Relaxed structures from a DFT study of interstitial Si at the 90° Shockley partial in Si (Fd-3m)

They can include metastable forms and reference structures, such as a clean host or a free molecule. Learned potentials proposed many of the starting structures, and made any amorphous part.

The defect in the dipole's cell (Si577, charge -1, net moment 1 μB), relaxed in r2SCAN:
577
Lattice="18.8433 -18.9121 -0.0004 21.0148 18.9121 -0.0003 0 0 15.3992" pbc="T T T"
Si 16.454 -12.992 0.029
Si 23.083 -12.994 0.044
Si 18.669 -12.207 0.03
Si 25.254 -12.16 0.043
Si 11.925 -9.862 0.019
Si 25.218 -9.829 0.002
Si 7.476 -6.668 0.041
Si 9.704 -5.794 0.039
Si 30.726 5.731 0.02
Si 32.943 6.651 0.025
Si 26.255 9.048 0.006
Si 28.497 9.842 0.024
Si 21.755 12.208 0.019
Si 17.336 13.006 0.004
Si 23.971 12.993 0.035
Si 17.241 15.357 0.026
Si 21.013 -16.154 0.082
Si 16.552 -15.353 0.057
Si 9.695 -3.377 0.062
Si 5.071 -2.752 0.092
Si 37.919 -0.391 0.109
Si 35.638 0.403 0.098
Si 35.348 2.766 0.053
Si 8.65 2.9 0.128
Si 30.724 3.259 0.052
Si 4.344 3.566 0.093
Si 23.876 15.354 0.067
Si 19.418 16.165 0.051
Si 4.751 -0.395 0.241
Si 2.499 0.402 0.159
Si 9.097 0.622 0.525
Si 30.652 0.258 1.181
Si 11.36 0.633 1.429
Si 15.73 -0.396 1.711
Si 13.141 -3.477 1.828
Si 15.439 -2.742 1.834
Si 28.647 -0.596 1.833
Si 22.334 -0.388 1.844
Si 17.986 0.396 1.79
Si 18.276 2.745 1.835
Si 11.775 2.915 1.79
Si 13.989 3.602 1.813
Si 21.938 -9.851 1.926
Si 15.294 -9.834 1.922
Si 28.52 -9.789 1.881
Si 17.523 -9.053 1.918
Si 10.811 -9.036 1.947
Si 24.131 -9.047 1.923
Si 30.731 -6.779 1.881
Si 17.549 -6.692 1.885
Si 24.139 -6.707 1.896
Si 13.078 -5.858 1.878
Si 19.778 -5.903 1.887
Si 26.34 -5.942 1.881
Si 32.878 -5.882 1.893
Si 26.389 -3.61 1.87
Si 19.876 -3.545 1.86
Si 32.794 -3.512 1.893
Si 28.601 -2.926 1.872
Si 22.105 -2.743 1.87
Si 24.567 0.405 1.852
Si 24.943 2.744 1.878
Si 20.513 3.549 1.859
Si 27.249 3.476 1.888
Si 14.051 5.941 1.851
Si 20.628 5.908 1.881
Si 27.335 5.853 1.909
Si 29.604 6.598 1.937
Si 16.256 6.713 1.866
Si 22.863 6.696 1.897
Si 9.688 6.806 1.87
Si 29.611 9.009 1.946
Si 16.275 9.06 1.888
Si 22.898 9.059 1.918
Si 11.905 9.817 1.878
Si 25.132 9.84 1.933
Si 18.475 9.858 1.905
Si 18.437 12.213 1.927
Si 20.638 13.003 1.943
Si 17.696 -16.144 1.986
Si 19.894 -15.352 1.996
Si 13.099 -12.999 1.954
Si 19.786 -12.997 1.961
Si 15.324 -12.201 1.95
Si 21.982 -12.203 1.962
Si 10.823 -6.63 1.952
Si 6.321 -5.894 1.969
Si 6.25 -3.521 2.003
Si 34.982 -2.766 1.958
Si 8.468 -2.652 2.021
Si 39.017 0.407 2.025
Si 5.446 2.769 2.026
Si 34.198 3.551 1.981
Si 7.572 3.665 2.04
Si 7.511 5.996 1.973
Si 25.109 12.211 1.956
Si 20.536 15.359 1.971
Si 22.735 16.149 1.993
Si 1.415 -0.402 2.061
Si 34.62 -0.431 2.062
Si 31.972 2.684 2.057
Si 5.823 0.422 2.187
Si 8.097 -0.312 2.381
Si 32.423 0.403 2.558
Si 12.369 -0.304 3.426
Si 14.659 0.408 3.61
Si 12.02 -2.647 3.743
Si 19.049 -0.4 3.733
Si 14.992 2.752 3.731
Si 10.774 3.765 3.74
Si 18.635 -9.843 3.848
Si 14.164 -9.051 3.843
Si 20.847 -9.052 3.847
Si 27.42 -9.043 3.81
Si 14.19 -6.67 3.809
Si 20.87 -6.695 3.818
Si 27.416 -6.724 3.806
Si 29.637 -6.046 3.801
Si 16.442 -5.904 3.805
Si 23.081 -5.894 3.819
Si 29.637 -3.742 3.798
Si 16.538 -3.541 3.768
Si 23.172 -3.54 3.798
Si 18.796 -2.753 3.782
Si 25.388 -2.755 3.797
Si 25.596 -0.402 3.787
Si 27.826 0.341 3.781
Si 21.294 0.409 3.774
Si 28.353 2.665 3.822
Si 21.593 2.759 3.788
Si 17.213 3.543 3.76
Si 23.857 3.546 3.808
Si 17.32 5.901 3.787
Si 23.968 5.907 3.823
Si 10.78 6.07 3.782
Si 12.999 6.749 3.781
Si 19.537 6.699 3.806
Si 26.226 6.668 3.839
Si 12.999 9.07 3.802
Si 19.57 9.058 3.826
Si 21.787 9.848 3.843
Si 15.187 9.871 3.802
Si 15.146 12.216 3.811
Si 21.017 -16.152 3.926
Si 16.563 -15.349 3.908
Si 16.46 -12.989 3.879
Si 23.087 -12.991 3.892
Si 18.673 -12.203 3.88
Si 25.258 -12.155 3.892
Si 11.926 -9.856 3.872
Si 25.224 -9.822 3.852
Si 7.475 -6.667 3.889
Si 9.703 -5.794 3.888
Si 9.694 -3.377 3.911
Si 5.073 -2.752 3.937
Si 31.759 -2.837 3.897
Si 35.367 2.76 3.905
Si 30.705 3.379 3.927
Si 4.347 3.569 3.939
Si 30.709 5.79 3.891
Si 32.946 6.658 3.881
Si 26.255 9.048 3.857
Si 28.496 9.844 3.871
Si 21.756 12.208 3.864
Si 17.337 13.005 3.853
Si 23.972 12.993 3.882
Si 17.24 15.354 3.884
Si 23.878 15.353 3.912
Si 19.421 16.162 3.896
Si 37.966 -0.391 3.955
Si 2.505 0.404 3.986
Si 35.709 0.402 3.963
Si 8.649 2.901 3.978
Si 4.755 -0.394 4.078
Si 31.306 -0.583 4.402
Si 9.095 0.622 4.375
Si 11.356 0.633 5.278
Si 29.076 -0.589 5.496
Si 15.728 -0.394 5.565
Si 17.986 0.397 5.648
Si 11.774 2.915 5.639
Si 28.52 -9.788 5.732
Si 30.734 -6.772 5.733
Si 17.552 -6.691 5.736
Si 24.162 -6.687 5.745
Si 13.078 -5.855 5.729
Si 19.783 -5.9 5.739
Si 26.368 -5.913 5.731
Si 26.429 -3.574 5.719
Si 13.14 -3.474 5.678
Si 19.886 -3.541 5.712
Si 28.649 -2.885 5.709
Si 15.437 -2.74 5.685
Si 22.12 -2.737 5.724
Si 22.366 -0.385 5.707
Si 24.611 0.408 5.732
Si 18.276 2.746 5.686
Si 24.958 2.75 5.734
Si 20.513 3.55 5.713
Si 13.987 3.602 5.663
Si 14.051 5.941 5.701
Si 20.628 5.909 5.731
Si 16.254 6.718 5.708
Si 22.863 6.697 5.75
Si 9.687 6.807 5.72
Si 16.274 9.065 5.725
Si 11.902 9.822 5.728
Si 17.716 -16.138 5.832
Si 19.908 -15.345 5.844
Si 13.099 -13.017 5.806
Si 19.796 -12.989 5.809
Si 15.324 -12.208 5.799
Si 21.991 -12.193 5.811
Si 15.294 -9.838 5.772
Si 21.949 -9.839 5.775
Si 17.524 -9.054 5.768
Si 10.812 -9.028 5.799
Si 24.144 -9.031 5.773
Si 10.823 -6.624 5.803
Si 32.918 -5.969 5.763
Si 6.319 -5.893 5.818
Si 32.865 -3.641 5.789
Si 35.001 -2.758 5.817
Si 27.265 3.484 5.76
Si 34.191 3.524 5.824
Si 27.334 5.862 5.771
Si 7.51 5.997 5.823
Si 29.594 6.631 5.807
Si 29.607 9.032 5.803
Si 22.898 9.06 5.768
Si 25.132 9.839 5.784
Si 18.477 9.854 5.751
Si 18.442 12.206 5.772
Si 25.108 12.211 5.805
Si 20.642 13 5.789
Si 20.543 15.355 5.815
Si 22.741 16.148 5.838
Si 6.248 -3.519 5.852
Si 8.466 -2.651 5.87
Si 1.452 -0.399 5.9
Si 34.684 -0.403 5.921
Si 39.077 0.417 5.856
Si 31.971 2.656 5.854
Si 5.444 2.769 5.875
Si 7.57 3.665 5.889
Si 5.816 0.421 6.034
Si 8.091 -0.312 6.229
Si 32.421 0.327 6.153
Si 12.362 -0.303 7.276
Si 14.65 0.409 7.458
Si 29.663 -3.716 7.649
Si 16.539 -3.538 7.616
Si 23.207 -3.522 7.646
Si 18.797 -2.749 7.63
Si 25.43 -2.723 7.643
Si 12.017 -2.646 7.593
Si 19.061 -0.397 7.586
Si 25.797 -0.383 7.592
Si 28.149 0.277 7.575
Si 21.313 0.408 7.629
Si 14.989 2.753 7.581
Si 21.6 2.759 7.639
Si 17.21 3.546 7.607
Si 10.772 3.762 7.589
Si 17.318 5.904 7.632
Si 10.779 6.067 7.631
Si 12.997 6.748 7.631
Si 16.471 -12.981 7.726
Si 23.09 -12.987 7.742
Si 18.683 -12.195 7.728
Si 25.26 -12.151 7.742
Si 11.931 -9.85 7.72
Si 18.643 -9.836 7.697
Si 25.229 -9.816 7.701
Si 14.168 -9.047 7.692
Si 20.856 -9.042 7.696
Si 27.424 -9.035 7.661
Si 7.472 -6.658 7.742
Si 14.192 -6.667 7.658
Si 20.885 -6.684 7.666
Si 27.427 -6.713 7.657
Si 29.644 -6.024 7.653
Si 16.444 -5.901 7.654
Si 23.099 -5.878 7.667
Si 9.701 -5.791 7.74
Si 31.811 -2.876 7.729
Si 28.413 2.644 7.665
Si 35.391 2.764 7.747
Si 30.745 3.388 7.746
Si 23.865 3.544 7.662
Si 30.725 5.798 7.731
Si 23.967 5.907 7.677
Si 19.536 6.701 7.655
Si 26.225 6.668 7.697
Si 32.957 6.665 7.729
Si 13 9.069 7.651
Si 19.57 9.058 7.676
Si 26.254 9.05 7.712
Si 15.201 9.836 7.662
Si 21.786 9.849 7.693
Si 28.491 9.856 7.727
Si 15.174 12.167 7.68
Si 21.756 12.208 7.714
Si 17.351 12.995 7.702
Si 23.972 12.994 7.732
Si 17.263 15.344 7.728
Si 19.44 16.157 7.744
Si 21.02 -16.15 7.778
Si 16.58 -15.34 7.751
Si 9.691 -3.374 7.762
Si 5.073 -2.752 7.788
Si 38.048 -0.388 7.78
Si 2.509 0.405 7.844
Si 35.834 0.421 7.772
Si 8.647 2.899 7.827
Si 4.349 3.572 7.791
Si 23.878 15.354 7.762
Si 4.757 -0.394 7.933
Si 31.398 -0.59 8.034
Si 9.088 0.62 8.226
Si 11.351 0.631 9.13
Si 15.722 -0.393 9.409
Si 13.139 -3.474 9.527
Si 15.436 -2.74 9.533
Si 29.275 -0.569 9.501
Si 22.434 -0.387 9.535
Si 17.975 0.402 9.487
Si 24.717 0.39 9.54
Si 18.272 2.751 9.533
Si 11.772 2.913 9.489
Si 13.985 3.601 9.513
Si 15.335 -12.199 9.647
Si 15.3 -9.831 9.62
Si 21.953 -9.835 9.625
Si 28.521 -9.791 9.579
Si 10.812 -9.029 9.647
Si 17.529 -9.048 9.616
Si 24.149 -9.023 9.622
Si 30.735 -6.771 9.581
Si 17.556 -6.687 9.583
Si 24.174 -6.676 9.595
Si 32.929 -5.991 9.607
Si 13.078 -5.855 9.578
Si 19.788 -5.896 9.584
Si 26.38 -5.891 9.58
Si 32.878 -3.67 9.631
Si 19.892 -3.537 9.555
Si 26.462 -3.545 9.57
Si 28.689 -2.848 9.572
Si 22.128 -2.734 9.562
Si 24.981 2.74 9.578
Si 27.288 3.453 9.599
Si 20.51 3.553 9.558
Si 27.345 5.841 9.615
Si 14.05 5.94 9.55
Si 20.625 5.912 9.581
Si 29.599 6.628 9.647
Si 16.257 6.703 9.563
Si 22.86 6.7 9.599
Si 9.687 6.805 9.568
Si 16.283 9.044 9.584
Si 29.608 9.03 9.649
Si 22.896 9.063 9.619
Si 11.902 9.823 9.576
Si 25.129 9.844 9.636
Si 18.48 9.85 9.604
Si 18.448 12.202 9.626
Si 20.646 12.999 9.643
Si 17.714 -16.138 9.685
Si 19.907 -15.344 9.696
Si 13.114 -13.005 9.653
Si 19.797 -12.987 9.66
Si 21.993 -12.19 9.661
Si 10.822 -6.624 9.653
Si 6.317 -5.89 9.673
Si 6.245 -3.517 9.706
Si 35.013 -2.772 9.651
Si 8.464 -2.651 9.722
Si 34.832 -0.405 9.694
Si 32.646 0.366 9.666
Si 39.08 0.417 9.723
Si 32.011 2.665 9.656
Si 5.443 2.769 9.727
Si 34.215 3.54 9.667
Si 7.569 3.664 9.74
Si 7.51 5.996 9.672
Si 25.106 12.215 9.658
Si 20.55 15.354 9.669
Si 22.746 16.149 9.692
Si 1.454 -0.398 9.762
Si 5.811 0.421 9.891
Si 8.087 -0.312 10.084
Si 12.363 -0.304 11.126
Si 31.42 -0.532 11.349
Si 14.652 0.408 11.308
Si 12.017 -2.647 11.444
Si 19.059 -0.397 11.411
Si 28.133 0.269 11.439
Si 21.31 0.408 11.433
Si 14.989 2.752 11.431
Si 10.772 3.762 11.44
Si 18.64 -9.838 11.546
Si 25.226 -9.82 11.55
Si 14.168 -9.048 11.541
Si 20.853 -9.046 11.544
Si 27.422 -9.039 11.506
Si 14.192 -6.668 11.507
Si 20.879 -6.687 11.513
Si 27.425 -6.717 11.502
Si 29.643 -6.027 11.505
Si 16.445 -5.902 11.502
Si 23.092 -5.884 11.514
Si 29.663 -3.72 11.504
Si 16.54 -3.539 11.463
Si 23.192 -3.527 11.488
Si 31.805 -2.846 11.521
Si 18.799 -2.749 11.472
Si 25.41 -2.729 11.485
Si 25.779 -0.387 11.486
Si 28.414 2.636 11.532
Si 21.6 2.758 11.478
Si 17.21 3.545 11.461
Si 23.865 3.542 11.495
Si 17.318 5.903 11.491
Si 23.97 5.905 11.519
Si 10.778 6.067 11.481
Si 12.996 6.748 11.481
Si 19.535 6.7 11.508
Si 26.229 6.664 11.536
Si 12.999 9.068 11.5
Si 19.569 9.058 11.531
Si 15.203 9.825 11.512
Si 21.785 9.85 11.546
Si 15.178 12.152 11.526
Si 21.014 -16.151 11.632
Si 16.574 -15.343 11.605
Si 16.468 -12.984 11.577
Si 23.087 -12.99 11.593
Si 18.68 -12.198 11.579
Si 25.258 -12.154 11.591
Si 11.93 -9.853 11.568
Si 7.473 -6.664 11.593
Si 9.702 -5.793 11.59
Si 9.692 -3.376 11.612
Si 5.071 -2.751 11.643
Si 38.031 -0.389 11.648
Si 35.811 0.415 11.642
Si 35.383 2.763 11.601
Si 30.747 3.373 11.565
Si 4.346 3.569 11.642
Si 30.727 5.785 11.564
Si 32.956 6.662 11.573
Si 26.255 9.046 11.556
Si 28.495 9.847 11.578
Si 21.755 12.21 11.57
Si 17.35 12.993 11.552
Si 23.971 12.995 11.586
Si 17.263 15.344 11.574
Si 23.876 15.356 11.618
Si 19.438 16.157 11.596
Si 2.495 0.403 11.711
Si 8.647 2.899 11.678
Si 4.748 -0.394 11.793
Si 9.09 0.621 12.077
Si 11.354 0.632 12.981
Si 32.483 0.363 13.221
Si 15.731 -0.395 13.256
Si 17.99 0.397 13.331
Si 11.773 2.914 13.34
Si 28.517 -9.792 13.428
Si 30.729 -6.777 13.431
Si 17.551 -6.692 13.432
Si 24.137 -6.713 13.443
Si 26.337 -5.953 13.427
Si 32.92 -5.994 13.438
Si 13.078 -5.857 13.427
Si 19.781 -5.902 13.433
Si 32.867 -3.673 13.426
Si 26.363 -3.628 13.411
Si 13.141 -3.476 13.377
Si 19.883 -3.543 13.403
Si 28.564 -2.969 13.418
Si 15.439 -2.741 13.381
Si 22.114 -2.739 13.408
Si 22.352 -0.386 13.367
Si 24.591 0.405 13.35
Si 18.277 2.746 13.382
Si 24.956 2.743 13.422
Si 20.514 3.549 13.404
Si 27.266 3.469 13.438
Si 13.986 3.602 13.363
Si 14.05 5.941 13.401
Si 20.628 5.908 13.43
Si 16.255 6.713 13.421
Si 22.863 6.696 13.445
Si 9.685 6.804 13.418
Si 16.276 9.059 13.448
Si 11.899 9.818 13.427
Si 17.702 -16.143 13.54
Si 19.897 -15.352 13.549
Si 13.1 -13.01 13.503
Si 19.787 -12.997 13.511
Si 15.325 -12.206 13.496
Si 21.983 -12.204 13.512
Si 21.937 -9.852 13.475
Si 15.294 -9.837 13.47
Si 17.524 -9.054 13.466
Si 24.13 -9.051 13.471
Si 10.811 -9.035 13.497
Si 10.823 -6.629 13.502
Si 6.319 -5.893 13.522
Si 34.995 -2.773 13.491
Si 28.938 -0.682 13.475
Si 34.69 -0.418 13.511
Si 31.975 2.659 13.485
Si 34.189 3.535 13.515
Si 27.339 5.848 13.46
Si 7.508 5.995 13.522
Si 29.606 6.599 13.497
Si 29.611 9.011 13.499
Si 22.898 9.059 13.468
Si 25.131 9.84 13.482
Si 18.476 9.854 13.457
Si 18.441 12.207 13.481
Si 25.107 12.212 13.507
Si 20.64 13.002 13.497
Si 20.539 15.359 13.526
Si 22.737 16.15 13.548
Si 6.247 -3.519 13.556
Si 8.466 -2.651 13.572
Si 1.426 -0.401 13.63
Si 39.036 0.41 13.602
Si 5.443 2.768 13.578
Si 7.569 3.663 13.59
Si 5.814 0.421 13.742
Si 8.091 -0.313 13.934
Si 31.038 -0.715 14.589
Si 12.37 -0.304 14.975
Si 14.66 0.407 15.156
Si 29.603 -3.764 15.342
Si 16.539 -3.541 15.314
Si 23.158 -3.55 15.345
Si 31.724 -2.867 15.279
Si 18.797 -2.753 15.325
Si 25.369 -2.771 15.34
Si 12.02 -2.647 15.293
Si 19.051 -0.4 15.271
Si 25.546 -0.416 15.298
Si 27.767 0.292 15.269
Si 21.296 0.408 15.299
Si 14.992 2.752 15.28
Si 21.594 2.758 15.332
Si 17.214 3.542 15.309
Si 23.857 3.544 15.347
Si 10.774 3.765 15.29
Si 17.32 5.9 15.34
Si 10.779 6.07 15.331
Si 12.998 6.748 15.331
Si 12.999 9.069 15.35
Si 18.631 -9.847 15.397
Si 14.164 -9.053 15.391
Si 20.843 -9.057 15.395
Si 27.413 -9.054 15.359
Si 14.19 -6.672 15.357
Si 20.863 -6.7 15.365
Si 27.402 -6.737 15.354
Si 29.622 -6.064 15.361
Si 16.443 -5.904 15.352
Si 23.073 -5.903 15.365
Si 28.349 2.613 15.369
Si 23.968 5.906 15.37
Si 19.537 6.699 15.356
Si 26.226 6.668 15.384
Si 19.57 9.057 15.38
Si 21.786 9.848 15.394
Si 15.189 9.861 15.372
Si 15.15 12.203 15.392
